* gaseous Sc(OH)(OEt)2, name: diethoxo(hydroxo)scandium: ωB97M-V//ωB97X-D3(BJ) (remark: not checked against measurements) VIE 9.59 eV, IE_ad 8.81 eV, AEA 0.18 eV, vertical photodetachment energy of the anion 0.47 eV
* zincblende Si0.5Ge0.5, Se substitutional on Si, an ordered alloy, charge +1, spin 1/2, about Td symmetry, nucleus: Ge with 4 Si at 2.40 Å, 3.78 Å from the atom with the most spin, mean of 12 alike: PBEsol on HSE06 geometries local spin population from Voronoi analysis 0.009 electrons
* Ru2Al3 (space group I4/mmm, no. 139), Cl on Al's site near Al on Ru's site: RPBE + defect scattering theory (remark: not checked against measurements) average residual resistivity per at.% over crystal directions, dilute limit 59.7 μΩ cm per at.%
* amorphous indium zinc oxide with an atomic In:Zn ratio of 1:2, Zn atom (with a share of the trapped electrons; neighbours O at 1.87, 2.04 and 2.07 Å; nearest metal Zn at 2.41 Å; 1.91 Å from the defect) at an O vacancy with one H 2.9 Å away (charge -1; as H on metal; the missing O was bonded to 1 In and 3 Zn; the metals nearest to the vacant site are Zn at 1.5 Å, Zn at 1.6 Å, Zn at 1.9 Å, In at 2.7 Å and In at 2.9 Å): HSE06 on r2SCAN geometries (remark: such values missed their lab check; a learned potential made the glass; metals trap two of the electrons, and in HSE06 such forms are almost never as stable as charge +1) QCC C_Q for Zn-67 -25.5 MHz, EFG tensor asymmetry 0.62
* SiOₓ (amorphous, x = 1.75, cell formula Si40O70), reaction Si-O + HCl → Si-Cl + H-O of one molecule with one Si-O bond, for one 1.65 Å bond between the attacked Si (bound to 3 O, 1 Si) and the leaving O (bound to 2 Si, bond angle 135°), selected for a low-energy transition state: r2SCAN+rVV10 (remark: this method missed its lab check on reaction energies; the glass is a bond-switching model) reaction free energy (25 °C, 1 bar of each gas) 0.33 eV, reaction free energy (400 °C, 1 bar of each gas) 0.90 eV, reaction free energy (900 °C, 1 bar of each gas) 1.63 eV
* amorphous In-Ga-Zn-O (In:Ga:Zn = 1:3:6), O atom (neighbours Zn at 2.03 Å (which has 4 O), In at 2.08 Å (5 O), Zn at 2.09 Å (5 O), In at 2.20 Å (6 O)), pristine, quenched model 5, 1 eV broadening, energies calibrated against the measured ZnO peak: r2SCAN with a full core hole (remark: such values missed their lab check; a learned potential made the glass) O K-edge onset energy (σ = 0.25 Mb) 531.55 eV, O K-edge absorption centroid position in the 528–548 eV window 538.31 eV, O K-edge XAS peak position (1st of 2 peaks) 534.0 eV, energy of the 2nd of 2 maxima in the oxygen K-edge X-ray absorption spectrum 538.6 eV
* gas-phase dissociative ionization e⁻ + GeMe3(dmp) → GeMe3⁺ + dmp + 2 e⁻, dmp: 3-dimethylaminopropyl: PBE0-D3(BJ)//ωB97X-D3(BJ) (remark: not checked against measurements) thermochemical onset at 0 K 9.46 eV
* monoclinic HfO2 (space group P21/c), Mg on Hf's site next to interstitial H, net spin 0 μB at charge +1 and 1 μB at charge 0: HSE06 (remark: one charge is never the lowest (negative U)) (0/+) CTL above the VBM 1.44 eV, (0/+) CTL below the CBM 4.28 eV
* Ta4N5 (space group I4/m, no. 87), B trapped at a vacancy of Ta: r2SCAN+rVV10 on rescaled r2SCAN geometries (remark: not checked against measurements) common logarithm of the vacancy content per matrix atom that puts half of the B in B–vacancy complexes at 100 °C -29.4, common logarithm of the vacancy content per matrix atom that puts half of the B in B–vacancy complexes at 400 °C -16.5, common logarithm of the vacancy content per matrix atom that puts half of the B in B–vacancy complexes at 800 °C -10.5
* amorphous In-Ga-Zn-O (In:Ga:Zn = 3:2:1), O atom (neighbours In at 2.04 Å (which has 6 O), In at 2.07 Å (5 O), In at 2.12 Å (6 O); 2.58 Å from the defect) at an O vacancy (charge 0; the missing O was bonded to 3 In and 1 Ga; nearest metals Ga at 1.6 Å, In at 2.0 Å, In at 2.6 Å, In at 2.6 Å and In at 3.6 Å): LAK with a full core hole on r2SCAN geometries (remark: such values missed their lab check; a learned potential made the glass) O K-edge absorption onset shift relative to the same atom without the defect -0.22 eV, defect-induced shift of the same atom's O K-edge absorption centroid -0.10 eV
* Mo (space group Im-3m, no. 229), Re on Mo's site at the ⟨100⟩ edge dislocation, ⟨100⟩(011) slip system, dislocation line along ⟨011⟩, one defect every 8.9 Å along the dislocation: PBEsol (remark: the same calculation in r2SCAN missed its lab check in other metals) binding energy to the dislocation (positive = attractive) 0.46 eV
* tetragonal GeO2, Al substitutional on Ge paired with a N substitutional on O, charge +1, spin 1/2, about C1 symmetry, nucleus: N with 1 O at 1.42 Å, 1 Al at 1.89 Å and 1 Ge at 1.94 Å, part of the defect and with the most spin: PBEsol on HSE06 geometries (remark: this charge is never the stable one) isotropic part of the nitrogen-14 hyperfine tensor 24.5 MHz, ¹⁴N anisotropic hyperfine constant b (A∥ = a + 2b) 36.7 MHz, ¹⁴N NQCC -5.78 MHz, local spin population from Voronoi analysis 0.689 electrons
* TiN (space group Fm-3m, no. 225), ordered alloy with O on 1 of 8 N sites, neutral Ti8N7O cell of symmetry Fm-3m, in tension along [100], other stresses relaxed: r²SCAN true stress at 1% elongation 4.97 GPa, true stress at 2.5% elongation 11.3 GPa, true stress at 5% elongation 19.1 GPa, true stress at 7.5% elongation 24.7 GPa, true stress at 10% elongation 28.3 GPa, true stress at 11.2% elongation 29.3 GPa
* amorphous indium gallium oxide with an atomic In:Ga ratio of 1:2, O atom (bonded to 3 Ga; 2.48 Å from the defect) at an O vacancy holding one H (charge -1; as H on metal; the missing O was bonded to 3 Ga; nearest metals Ga at 1.9 Å, Ga at 2.2 Å, Ga at 2.5 Å, Ga at 2.5 Å and Ga at 2.9 Å): r²SCAN (remark: such values missed their lab check; a learned potential made the glass; metals trap two of the electrons, and in HSE06 such forms are almost never as stable as charge +1; includes a lasting rearrangement of the glass) ¹⁷O quadrupolar coupling constant C_Q 6.09 MHz, EFG tensor asymmetry 0.34
* solid Fe2(C2H4OSe2)(CO)6 (C2H4OSe2 has SMILES [Se-]COC[Se-]), molecular crystal, space group P21, 2 formula units per primitive cell, an ordered model of a disordered crystal: r2SCAN-D4//rev-vdW-DF2 (remark: the same calculation in rev-vdW-DF2 missed its lab check on differences between like compounds) energy of sublimation in the static-lattice approximation 104.3 kJ/mol, Δ_subH at 298 K 99.3 kJ/mol, ΔE_disp (D4 part of the static sublimation energy) 63.0 kJ/mol
* Ru(0001) with 1 ML of H in fcc sites, Al atom (in a molecule with no bond to the surface; bonded to O and 2 C) of intact adsorbed AlMe2(OiPr), coverage = 0.99/nm2: r2SCAN+rVV10 (remark: at best metastable, as a reacted form is lower) d(Al–O) 1.71 Å, d(Al–C) 1.95 Å, height above the topmost non-hydrogen atom of the adsorbate-free surface 3.5 Å
* adsorbate-free, SrO-terminated (001) slab of tetragonal SrTiO3, etch step CF4(g) → CF3 (on 1 O and 1 Sr) + F (on 4 Sr and 1 Ti), with the surface's Ti-O, Sr-O and Sr-O parted (CF4 breaking its C-F bond), lateral cell area of 1.21 nm²: transition-state theory on RPBE//r2SCAN+rVV10 (remark: not checked against measurements) log10 of the reaction rate per free site (s⁻¹) from the gas at 1 Torr and 25 °C -29.4, log10 of the reaction rate per free site (s⁻¹) from the gas at 1 Torr and 250 °C -15.8, log10 of the reaction rate per free site (s⁻¹) from the gas at 1 Torr and 600 °C -8.2
* OH-terminated m-ZrO2(001) (7.5 bridging OH nm⁻²), Zr atom (in C9H17N2Zr; bonded to 2 N and 5 C, and to 3 O of the surface) of the adsorbed product of the step O-H* + ZrCp(NMe2)3 → O-Zr(C5H5)(NMe2)2* + HNMe2, coverage = 0.93/nm2: HSE06 ΔSCF on r2SCAN+rVV10 geometries (remark: not checked against measurements; the product may have lower forms; less sure for a transition metal in a compound) Zr 3d5/2 core-level binding-energy shift relative to Zr bonded to 3 N and 5 C in gaseous ZrCp(NMe2)3 0.61 eV
* hydroxylated α-Al2O3(0001) surface with 15.3 bridging OH groups per nm², band of the Hf-O stretch of OH bonded to Hf (mixed with the motion of the slab's own bonds; 3 modes per cell) at the reacting site before the step O-H* + O-Hf(OH)3* → (O)2Hf(OH)2* + H2O (earlier: HfCl4 binds at O-H and loses Cl as HCl, then H2O replaces the grafted group's Cl with OH, releasing HCl (three times)), lateral cell size 1.4 nm²: rev-vdW-DF2 (remark: such values missed their lab check in r2SCAN+rVV10; less sure, as it couples to atoms that were held) intensity-weighted average harmonic wavenumber 581 cm-1
* an O vacancy with added H and Cl near the interface of SiO2 on Si(001) (model 2), 0.8 Å into the Si from interface 1: HSE06 (remark: one site in one model; one charge is only metastable; this method missed its lab check) thermodynamic charge-state transition energy (+2/0) from the top of the silicon valence band -0.37 eV, thermodynamic charge-state transition energy (+1/0) from the top of the silicon valence band -0.96 eV
* diamond-cubic Ge, substitutional Mn dopant, at the measured lattice, charge -2, spin 5/2, about Td symmetry, nucleus: Mn with 4 Ge at 2.45 to 2.46 Å, part of the defect and with the most spin: HSE06 (remark: not checked against measurements) e²Qq/h (⁵⁵Mn) 0.00 MHz
* the aqueous cleavage of the Ti-O bond of Ti(OH)3-OTi(OH)3 (a cluster model of TiO2) by HF, 3 further explicit waters, etchant at 1 mol/L, a path on which the metal first binds the new group: ωB97M-V/SMD//B3LYP-D4 (remark: this method missed its lab check; the metal has fewer neighbors than in many solids, so may react far more easily than its film; the metal may hold too few waters; ωB97M-V's barriers on metals are below measured ones; forms with a further bridge, which can be much lower, were left out) base-10 logarithm of the per-bond Eyring rate in s⁻¹ at 25 °C and an etchant concentration of 1 mol L⁻¹ 5.0
* antipolar orthorhombic (Pbca) HfO2 with Ba on 6.25% of the cation sites and Nb on 12.5% of the cation sites, stress-free, one quasi-random Hf26Nb4Ba2O64 cell: HSE06 on r2SCAN+rVV10 geometries (remark: not checked against measurements) energy of the highest filled state with respect to the polar Pca2_1 phase's, with the anions as the alignment reference 0.01 eV, CBM position referenced to the CBM of the polar Pca21 phase, using anion alignment -0.07 eV
* initially bare (110)-oriented rutile TiO2 after a surface uptake of 3.5 × 10¹⁴ HBr/cm², removal of one surface atom as H2O(g), lateral cell area of 1.15 nm²: r2SCAN+rVV10 (remark: not checked against measurements; a rebuilt layer, which a real surface needn't reach; an upper bound; sensitive to the slab's thickness) minimum removal energy over the sites sampled, any ligands coming from the surface 1.49 eV